formula  space group  system  theory  remark  result
isolated neutral In–La atom pair  -  state: lowest found, energy reference: free atoms  scalar-relativistic ωB97M-V  not checked against measurements  interaction energy ΔE$_{int}$ at 0.35 Å 9905.9 eV; interaction energy ΔE$_{int}$ at 0.4 Å 6916.2 eV; interaction energy ΔE$_{int}$ at 0.45 Å 4954.4 eV; interaction energy ΔE$_{int}$ at 0.5 Å 3640.2 eV; interaction energy ΔE$_{int}$ at 0.6 Å 2011.4 eV; interaction energy ΔE$_{int}$ at 0.7 Å 1187.6 eV
Ni vacancy hopping along the symmetric Σ3 (112)[1-10] tilt boundary in CsCl-structure NiAl  -  -  DFT-PBEsol  not checked against measurements; may depend on the cell's width  migration energy along [1-10] 1.79 eV; migration energy along [11-1] 2.20 eV; excess migration barrier over bulk for the easiest direction -0.85 eV; migration barrier in the easiest direction minus the bulk's, plus the segregation energy -0.87 eV
amorphous SiO$_2$ with 4.1 OH/nm²  -  reaction Mo(CO)6 → Mo(CO)5* + CO at a full inhibitor layer of acetic acid (bound by AcOH + OH* → C2H3O2* + H2O; 3.4 per nm²), supercell area 1.45 nm², p$_{gas}$ = 10 Pa  transition-state theory on HSE06-D3(BJ)//r²SCAN+rVV10  not checked against measurements; one patch of a glass that a learned potential made; the slab has a lower form; with estimated vibrations  log10 of the net rate per site in s⁻¹ at 150 °C, for this reaction in the absence of competing ones -10.1; log10 of the net rate per site in s⁻¹ at 250 °C, for this reaction in the absence of competing ones -8.2; log10 of the net rate per site in s⁻¹ at 350 °C, for this reaction in the absence of competing ones -6.9
interstitial O in amorphous In-Ga-Zn oxide (In:Ga:Zn = 5:1:6)  -  at a site where it rests at charge 0 as a peroxide ion, with O bonded to Zn at 2.05 Å, Zn at 2.16 Å, In at 2.22 Å, and O bonded to Zn at 1.94 Å, Zn at 2.24 Å, In at 2.32 Å, Zn at 2.46 Å, Fermi level at the conduction band minimum, against ½O2  DD-PBE0  a learned potential made the glass; not checked against measurements, and a related check on crystals missed; one site in one model  E$_f$ (q = 0) 0.96 eV; E$_f$ (q = -2) -1.05 eV
tetragonal Ta$_4$N$_3$  I4/mmm  neutral vacancy on the tantalum sublattice (V$_{Ta}$), alloy with ordered site occupancies  optB86b-vdW on r²SCAN geometries  not checked against measurements  formation energy relative to bulk Ta 1.06 eV
In-doped wurtzite Al$_{0.75}$Sc$_{0.25}$N with In on 12.5% of cation sites  -  stress-free, single Al$_{30}$Sc$_{12}$In$_6$N$_{48}$ special quasirandom structure, collective polarization reversal through the hexagonal-BN-like intermediate  HSE06 on r²SCAN+rVV10 geometries  -  calculated energy gap (at the transition state) 3.23 eV
Ir(111)-(2×2) with 0.25 ML of O in fcc sites  -  N atom (bonded to 2 C and Sn, and to Ir of the surface; one of 2 alike) of intact adsorbed Sn(NMe2)4, 0.98 nm⁻² coverage  RPBE ΔSCF on r²SCAN+rVV10 geometries  not checked against measurements; partly dissociated, with a bond stretched by over 18%  N 1s core-level shift (CLS) from N bonded to 2 C and one Sn in the isolated Sn(NMe2)4 molecule, aligned to the vacuum level by adding the adsorbate-free slab's work function -0.20 eV
loss of NH$_3$ from gas-phase SiCl$_3$(NH$_3$)⁺ to form SiCl$_3$⁺  -  -  ωB97M-V//ωB97X-D3(BJ)  not checked against measurements  0 K dissociation energy 2.86 eV
first transition state in the aqueous cleavage of the Al-O bond of Al(OH)2(H2O)-OAl(OH)2(H2O) (a cluster model of Al2O3) by HO2⁻ (keeping its O-O bond)  -  3 further explicit waters, etchant at 1 mol/L, a path on which the metal first binds the new group; at this point: Al-O forms  ωB97M-V/SMD//B3LYP-D4  -  Wiberg bond order (WBO) of the aluminum–oxygen bond to the leaving group 0.62; q$_{IAO}$(central Al) 1.49 e; leaving-oxygen IAO charge -1.11 e; WBI of the forming Al–O bond 0.17
rock-salt MgO  -  carbon incorporated on the oxygen sublattice (C$_{O}$)  DFT-HSE06  a charge may not be stable; an unsure finite-size correction; the carriers may be the host's own; the host's gap may be too narrow  trap level E$_t$ − E$_v$ (4+/6+) 0.14 eV; trap depth E$_c$ − E$_t$ (4+/6+) 6.40 eV
isolated neutral Mn–Sn atom pair  -  state: lowest found, energy reference: free atoms  scalar-relativistic r²SCAN  not checked against measurements  interaction energy ΔE$_{int}$ at 0.7 Å 610.2 eV; interaction energy ΔE$_{int}$ at 0.8 Å 374.1 eV; interaction energy ΔE$_{int}$ at 0.9 Å 241.7 eV; interaction energy ΔE$_{int}$ at 1 Å 158.9 eV; interaction energy ΔE$_{int}$ at 1.1 Å 104.8 eV; interaction energy ΔE$_{int}$ at 1.2 Å 68.93 eV
cubic In$_2$O$_3$  -  manganese incorporated on the indium sublattice (Mn$_{In}$), minimum-energy configuration at every charge state  DFT-HSE06  not checked against measurements  relaxation volume of the defect with charge 0 -5.8 Å3
free-standing (001) slab of polar orthorhombic (Pca21) ZrO$_2$ with 3 cation layers  -  polarization along c, 1 F⁻ adsorbed on the positive surface and 1 O replaced by F on the negative surface per 27 Å² cell  HSE06 on r²SCAN+rVV10 geometries  not checked against measurements; the k-mesh can miss a band edge  bulk-referenced electron affinity (positive polarization face) 1.94 eV; EA (bulk band edge, negative polar face) 3.38 eV
RuAl(110) + 8.0 O/nm² (adsorbed on the bare surface)  -  removal of one surface atom as RuO4(g), lateral cell area of 1.00 nm²  RPBE//r²SCAN+rVV10  not checked against measurements; a rebuilt layer, which a real surface needn't reach; an upper bound; r2SCAN+rVV10's magnetism here may be an artefact  lowest removal energy found among the sites, with any ligands supplied by the surface 11.51 eV
the gas-phase ion-pair formation e⁻ + Ti(OEt)3 → Ti(OEt)2⁺ + OEt⁻ + e⁻  -  -  PBE0-D3(BJ)//ωB97X-D3(BJ)  not checked against measurements  0 K thermochemical limit for the reaction 9.21 eV
the (50-52) twin boundary in WC-type WC  -  -  DFT-r2SCAN  not checked against measurements  W$_{sep}$ (to plain, relaxed crystal faces) 4.33 J m-2; single-crystal cleavage work parallel to the boundary planes 7.93 J m-2
NaCl-type YS  -  -  r²SCAN + SOC  not checked against measurements  λ 0.712; λ$_{tr}$ 1.01; ω$_{log}$ 14.6 meV
wurtzite AlN co-doped with Zn (8.33% of cation sites) and Si (8.33% of cation sites)  -  (0001) epitaxial film, -3% biaxial strain, alloy modeled by one Al$_{40}$Zn$_4$Si$_4$N$_{48}$ SQS  r²SCAN+rVV10  -  average Bader charge per Al atom 2.50 e; average Bader charge per Zn atom 1.10 e; average Bader charge per Si atom 3.16 e; average Bader charge per N atom -2.44 e
wurtzite GaN  P6$_3$mc  fluorine incorporated on the nitrogen sublattice (F$_{N}$), M$_{tot}$ = 1 μ_B at q = +1, M$_{tot}$ = 0 μ_B at q = 0  DFT-HSE06  one charge is never the lowest (negative U); such values missed their lab check  E(q = +1, R$_{eq}$ of q = 0) − E(q = +1, R$_{eq}$ of q = +1) 1.25 eV; Huang–Rhys factor S for relaxation in charge state +1 from the geometry of charge state 0 64; effective phonon energy at charge +1, +1/0 configuration coordinate 18 meV; E(q = 0, R$_{eq}$ of q = +1) − E(q = 0, R$_{eq}$ of q = 0) 0.93 eV; Huang–Rhys factor S for relaxation in charge state 0 from the geometry of charge state +1 35; effective phonon energy at charge 0, +1/0 configuration coordinate 23 meV
Cu2O(100) with 5.6 bridging OH per nm² (a model of copper's native oxide), carrying the product of O-H* + RuO4 → O-RuO3(OH)*  -  reaction RuO3(OH)* + H2 → RuHO2(OH)2*, supercell area 1.43 nm², p$_{gas}$ = 10 Pa  transition-state theory on rev-vdW-DF2//r²SCAN+rVV10  not checked against measurements; a spin crossing wasn't calculated; its electronic state is in doubt; the precursor's own reaction is doubtful; with estimated vibrations  log10(k/s⁻¹) from the adsorbed state at 250 °C -0.9
Si-N bond breaking by H2O (aqueous, Si3N4 cluster model Si(NH$_2$)F$_2$-NH$_2$)  -  +3 explicit H2O, pure H2O, associative  DLPNO-CCSD(T)/CBS//B3LYP-D4 plus ωB97M-V/SMD solvation  this method missed its lab check; ωB97M-V's Si-N barriers are far below those from measured etch rates  Gibbs free energy barrier at 25 °C (largest rise from the reactants or any preceding minimum) 49.7 kJ/mol; log10 of the per-bond transition state theory rate in s⁻¹ at 25 °C in pure H2O 4.1
the gas-phase dissociative ionization e⁻ + HC3N → CHCC + N⁺ + 2 e⁻  -  parent molecule: cyanoacetylene  ωB97M-V//ωB97X-D3(BJ)  -  0 K thermochemical limit for the reaction 22.90 eV
otherwise H-saturated Si(001)(2×1)  -  reaction SiH2Cl* + H* → SiH2* + HCl(g) (elimination from an adsorbed fragment; the group's Cl leaves with the other site's H) at the two atoms of one dimer (Ge-SiH2Cl and Ge-H), 2.36 nm² slab cell  r²SCAN+rVV10  not checked against measurements; the path's product lies well above the lowest  energy of reaction to the separated products 2.87 eV; ΔE$_{rxn}$ (adsorbed products, before desorption) 2.60 eV; desorption energy of the gas-phase product 0.27 eV
gas-phase dissociation tBuNH2 → CH3C(CH2)(CH3)NH2 + H  -  parent molecule: tert-butylamine  ωB97M-V//ωB97X-D3(BJ)  not checked against measurements  ΔE$_{diss}$(0 K) 4.32 eV
Lu-doped wurtzite GaN with Lu on 33.3% of cation sites  -  (0001) epitaxial film, 0% biaxial strain, alloy modeled by one Ga$_{32}$Lu$_{16}$N$_{48}$ SQS  r²SCAN+rVV10  -  mean Born effective charge of gallium at right angles to the c axis 2.72 e; mean BEC of Ga along c 2.80 e; mean Born effective charge of lutetium at right angles to the c axis 2.84 e; mean BEC of Lu along c 3.18 e; mean Born effective charge of nitrogen at right angles to the c axis -2.76 e; mean BEC of N along c -2.93 e
first transition state in the aqueous cleavage of the Si-Si bond of SiF3-SiH3 (a cluster model of silicon) by water  -  3 further explicit waters, in pure water, associative path; at this point: Si-O forms and H transfer  B3LYP-D4/C-PCM  -  d(Si–Si) for the bond to the leaving group 2.346 angstrom; unsigned wavenumber of the imaginary mode 180 cm^-1; r(Si–O, forming) 2.301 angstrom; angle between the forming bond and the leaving-group bond 177 degrees
atomic O adsorbed on Si/Ti-terminated Ti5Si3(0001)  -  -  optB88-vdW//rev-vdW-DF2  the same calculation in rev-vdW-DF2 missed its lab check; the program warned about an electronic state; an adsorbed atom has sunk below the surface  E$_f$ (vs. H$_2$O(g), H$_2$(g)) -3.63 eV
amorphous InGaZnO4 (cooled at 270 K/ps)  -  O atom (bonded to 1 Ga and 2 Zn; to 1 Ga and 3 Zn without the defect; 3.06 Å from the defect) at interstitial H (charge -1; as H on metal; nearest metals Zn at 1.6 Å, In at 2.1 Å, Ga at 2.3 Å, Ga at 2.9 Å and Ga at 3.0 Å)  DFT-r2SCAN  such values missed their lab check; a learned potential made the glass; usually not the lowest form at this charge  ¹⁷O quadrupolar coupling constant C_Q 5.35 MHz; EFG asymmetry parameter η 0.49
bare TiN(100)  -  reaction MoCl5 → MoCl4* + Cl* at a full inhibitor layer of 1,2,4-triazole (bound by triazole → C2H2N3* + ½ H2; 5.6 per nm²), less one molecule per cell,, 1.78 nm² cell, gas at 10 Pa  transition-state theory on optB88-vdW//r²SCAN+rVV10  not checked against measurements; from a constrained structure, not a true saddle; the product can fall back, so it assumes a further step that takes 1 s; with estimated vibrations  log10 of the net rate per site in s⁻¹ at 250 °C, for this reaction in the absence of competing ones 4.1; log10 of the net rate per site in s⁻¹ at 400 °C, for this reaction in the absence of competing ones 3.9; log10 of the net rate per site in s⁻¹ at 550 °C, for this reaction in the absence of competing ones 1.0
gas-phase ionizing electron–SiH$_3$(NSi$_2$H$_6$) collision yielding SiH$_3$ + NSi$_2$H$_6$⁺ + 2e (fragment ion rearranged)  -  -  PBE0-D3(BJ)//ωB97X-D3(BJ)  not checked against measurements  0 K thermochemical limit for the reaction 10.31 eV
Cu adatom on free-standing 1L 1H-WS$_2$ with one V_W point defect  -  -  r²SCAN+rVV10  this method missed its lab check  E$_b$ at the lowest-energy site, relative to the free atom (positive = bound) 5.25 eV; transition-state energy for penetration relative to the free atom -5.16 eV; relative energy of the deepest site (zero: Cu atom in its bulk) -1.12 eV; transition-state energy for passing through the sheet, relative to bulk Cu -1.03 eV; energy of the lowest-energy site referenced to the adatom on the pristine sheet -3.80 eV; energy relative to an adatom on the pristine sheet at the transition state for passing through -3.72 eV
cubic Li$_2$AuSb  F-43m  r2SCAN-relaxed structure  r²SCAN + SOC + Boltzmann transport with a constant mean free path  not checked against measurements; the lattice has imaginary phonons at 295 K in one or more functionals  [ρ(B) − ρ(0)]/ρ(0) (orbital, B ⊥ J, mean of three axes, Bλ = 100 T nm) 5.2 %; [ρ(B) − ρ(0)]/ρ(0) (orbital, B ⊥ J, mean of three axes, Bλ = 1000 T nm) 210 %; ordinary (orbital) longitudinal magnetoresistance averaged over three axes at a field–mean-free-path product of 100 T nm 4.6 %; ordinary (orbital) longitudinal magnetoresistance averaged over three axes at a field–mean-free-path product of 1000 T nm 120 %